{"formula": "tetragonal SrRbSb", "sg": "P4/nmm, tetragonal", "xc": "DFT-HSE06", "average volume per atom [Å³ per atom]": 46}
{"formula": "rhombohedral Ag6Au7", "sg": "R-3m, rhombohedral", "xc": "DFT-PBEsol", "average volume per atom [Å³ per atom]": 18}
{"formula": "tetragonal Zn4Ni5Cr", "sg": "P4/mmm, tetragonal", "xc": "DFT-r2SCAN", "average volume per atom [Å³ per atom]": 11}
{"formula": "monoclinic Ag2SiSe3", "sg": "Cm, monoclinic", "xc": "PET-OMat-S (machine-learned potential)", "average volume per atom [Å³ per atom]": 26}